Simulation summary

tetragonal MoPt4 in I4/m, biaxial ε∥ = -0.5%, (001) plane | HSE06 hybrid DFT | density of electronic states g(E) within roughly 0.2 eV on either side of the Fermi level 0.654 states/eV per atom | ΔE vs. the undeformed cell 1.018 meV atom⁻¹ | direction-averaged in-plane stress σip (positive for tension) -2.032 GPa
C16 Zr2Ni in I4/mcm, uniaxial strain ∥ [110]: +2.25% | v2-sregTM | density of electronic states g(E) within roughly 0.2 eV on either side of the Fermi level 1.026 states/eV per atom
tetragonal GdSnN in P4/nmm | WC | density of electronic states g(E) within roughly 0.2 eV on either side of the Fermi level 0.482 states/eV per atom | electron spin polarization in an energy window around EF 19.12 % | largest single-site spin moment (m_max) 6.799 μ_B
Ti2Ge in P4/nmm | vdW-DF-cx | density of electronic states g(E) within roughly 0.2 eV on either side of the Fermi level 0.892 states/eV per atom
rhombohedral Y2GaTe in R-3m, lattice fixed to that of La2GaTe | r2SCAN meta-GGA | density of electronic states g(E) within roughly 0.2 eV on either side of the Fermi level 0.519 states/eV per atom | average vF 4.368 10⁵ m/s | ħω_p (directional average) 2.959 eV | in-plane Drude plasma frequency 3.514 eV | ħω_p,c 1.249 eV | directionally averaged resistivity–mean free path product 26.70 10⁻¹⁶ Ω m²
monoclinic Ti2Al5 in C2/m | rMS-RPBEl | density of electronic states g(E) within roughly 0.2 eV on either side of the Fermi level 0.597 states/eV per atom
tetragonal Zr2AuGa in P4/mmm | vdW-DF3-opt2 | density of electronic states g(E) within roughly 0.2 eV on either side of the Fermi level 0.790 states/eV per atom | average vF 4.082 10⁵ m/s
tetragonal LaNi2Ge2 in I4/mmm | HSE06 hybrid DFT | density of electronic states g(E) within roughly 0.2 eV on either side of the Fermi level 0.520 states/eV per atom